Calculated properties

C2HgN2Se2 (space group #14) / r2SCAN+D3(BJ) / volume per atom: 21.2 Å3/atom
C12H16Cl2CuN4O2 (space group #2) / r2SCAN+D3(BJ) / largest local magnetic moment (spin contribution): 0.604 μ_B
Pd3Ni3Ag2AuGa6 (space group #146) / vdW-DF2 / average DOS within approximately ±0.4 eV of the Fermi level: 0.465 states/eV per atom
PbCd4Se5 (space group I-4) / TPSSh / calculated bandgap: 2.11 eV
Ti4SiC5 (space group #160) / optB88-vdW / calculated bandgap: 0.00 eV
AgCuSnTe3 (silver copper tin telluride) (space group #11), +1.6% axial strain in the [100] direction / hybrid DFT (HSE06) / calculated bandgap: 0.00 eV
CoNiAs (cobalt nickel arsenide) (space group #62) / DFT-PBEsol / formation energy: -0.28 eV per atom
Cu-Zn-Ga compound Cu5Zn2Ga (space group #139), +1.2% axial strain in the [110] direction / DFT-PBEsol / average DOS within approximately ±0.2 eV of the Fermi level: 0.281 states/eV per atom / E(ε) − E(0): 0.596 meV atom⁻¹ / uniaxial stress σ (positive in tension): 1.110 GPa